1. Al6P2As3Sb [P3m1], neutral phosphorus antisite on the antimony site, 48-atom cell, from the pure elements: MS0 (remark: doubtful: it includes the strain energy of another functional's geometry) ΔEf -1.50 eV
2. Sc6AgTe2 [P-62m], neutral Ag-on-Sc antisite (4-fold site), 27-atom cell, from the pure elements: OFR2 (remark: doubtful: it includes the strain energy of another functional's geometry) ΔEf 0.70 eV
3. InHf2Te4 [P2/m], neutral tellurium vacancy defect (5-fold site), 28-atom cell, from the pure elements: optB88-vdW (remark: doubtful: it includes the strain energy of another functional's geometry) ΔEf 2.28 eV
4. TiW2HfO8 [Imm2], neutral oxygen vacancy defect (site 1 of 4), 36-atom cell, from the pure elements: TM (remark: doubtful: it includes the strain energy of another functional's geometry) ΔEf 5.77 eV
5. Au7Sb3 [P-1], neutral gold antisite on the antimony site (10-fold site), 30-atom cell, Au-rich: DFT (PBEsol) ΔEf 0.07 eV
6. YNa2KCl6 [R3], neutral yttrium antisite on the sodium site (site 2 of 2), 30-atom cell, from the pure elements: r2SCAN meta-GGA ΔEf 2.22 eV
7. VTa3N4 [P-6m2], neutral tantalum antisite on the vanadium site, 32-atom cell, from the pure elements: DFT (PBEsol) ΔEf -0.23 eV
8. NbHf3C4 [Cmmm], neutral carbon vacancy defect (next to 5 Hf and 1 Nb), 32-atom cell, from the pure elements: HSE06 hybrid DFT (remark: doubtful: it includes the strain energy of another functional's geometry) ΔEf 1.27 eV
9. Sn2CdPbTe4 [P2/m], neutral tin vacancy defect (site 1 of 2), 32-atom cell, from the pure elements: HSE06 hybrid DFT (remark: doubtful: it includes the strain energy of another functional's geometry) ΔEf 0.91 eV
10. Cu3Ti3S8 [R-3m], neutral copper vacancy defect (4-fold site), 28-atom cell, from the pure elements: r2SCAN meta-GGA ΔEf 1.09 eV
11. Ir3TiLa2Si4 [P-4m2], neutral silicon vacancy defect (site 3 of 3), 30-atom cell, from the pure elements: r2SCAN+SOC (remark: doubtful: it includes the strain energy of another functional's geometry) ΔEf 2.72 eV
12. PdNb8 [I4/mmm], neutral niobium vacancy defect (14-fold site), 27-atom cell, Pd-rich: DFT (PBEsol) ΔEf 3.16 eV
13. HfZrSbAs [P-3m1], neutral As vacancy (next to 6 Hf), 32-atom cell, from the pure elements: SOGGA11 (remark: doubtful: it includes the strain energy of another functional's geometry) ΔEf 4.49 eV
14. AuAsTe [P-1], neutral native arsenic interstitial, 30-atom cell, from the pure elements: HSE06 hybrid DFT (remark: doubtful: it includes the strain energy of another functional's geometry) ΔEf 1.31 eV
15. AlSnS2 [R-3m], neutral S vacancy, 28-atom cell, from the pure elements: DFT-LDA (remark: doubtful: it includes the strain energy of another functional's geometry) ΔEf 1.59 eV
16. OsClBr3 [Cc], neutral Cl-on-Br antisite (site 2 of 3), 30-atom cell, from the pure elements: HSE06 hybrid DFT (remark: doubtful: it includes the strain energy of another functional's geometry) ΔEf -0.28 eV
17. TiHf5N6 [R32], neutral interstitial boron, 48-atom cell, from the pure elements: r2SCAN meta-GGA ΔEf 4.45 eV
18. Zn7S6Se [R3m], neutral sulfur vacancy defect (site 2 of 6), 42-atom cell, from the pure elements: HSE06 hybrid DFT ΔEf 4.03 eV
19. Rh5Ir4 [I4/mmm], neutral rhodium antisite on the iridium site, 27-atom cell, Rh-rich: MACE-MPA-0 (machine-learned potential) ΔEf -0.02 eV
20. Pd3Ba2As3 [Immm], neutral barium vacancy defect (next to 6 As and 8 Pd), 32-atom cell, from the pure elements: PET-MAD-S 1.6 (machine-learned potential) ΔEf 4.18 eV
21. InMg2N [R-3m], neutral indium vacancy defect, 28-atom cell, from the pure elements: DFT (PBEsol) ΔEf 0.72 eV
22. AgGa4Al3 [P-1], neutral Ga vacancy (12-fold site), 32-atom cell, from the pure elements: DFT (PBEsol) (remark: doubtful: the cells may differ in a second way, such as a distortion that only some of them made, so their differences needn't come from the stated change) ΔEf 0.32 eV
23. Sc8Se3S4 [C2/m], neutral Se interstitial, 30-atom cell, from the pure elements: DFT-LDA (remark: doubtful: it includes the strain energy of another functional's geometry) ΔEf -4.00 eV
24. Sc4TiAs5 [I4/m], neutral As vacancy (next to 5 Sc and 1 Ti), 40-atom cell, from the pure elements: MACE-MPA-0 (machine-learned potential) ΔEf 2.77 eV
25. Sn3Zn6Ba2 [P31m], neutral zinc vacancy defect (7-fold site), 33-atom cell, from the pure elements: HSE06 hybrid DFT (remark: doubtful: it includes the strain energy of another functional's geometry) ΔEf 1.02 eV
26. Ga9NAs8 [P31m], neutral Ga vacancy (site 1 of 4), 36-atom cell, from the pure elements: DFT-LDA (remark: doubtful: it includes the strain energy of another functional's geometry) ΔEf 2.98 eV
27. SnHfSe2Te2 [P-3m1], neutral tin antisite on the selenium site, 24-atom cell, from the pure elements: rVV10 ΔEf 1.14 eV
28. Cs3H2F [P-3m1], neutral Cs vacancy (next to 6 H), 24-atom cell, from the pure elements: SevenNet-l3i5 (machine-learned potential) ΔEf 1.89 eV
29. La2PdCu3Al4 [P-4m2], neutral Cu vacancy (4-fold site), 40-atom cell, from the pure elements: HSE06 hybrid DFT (remark: doubtful: it includes the strain energy of another functional's geometry) ΔEf 0.60 eV
30. GaAg3Au12 [P4/mmm], neutral gold vacancy defect (site 5 of 5), 32-atom cell, from the pure elements: r2SCAN meta-GGA ΔEf 0.18 eV
31. Fe9HfSc2 [R-3m], neutral iron vacancy defect (site 2 of 3), 36-atom cell, from the pure elements: DFT (PBEsol) ΔEf 1.91 eV
32. PtFeRuNb [Pmmm], neutral ruthenium vacancy defect, 32-atom cell, from the pure elements: DFT (PBEsol) ΔEf 1.98 eV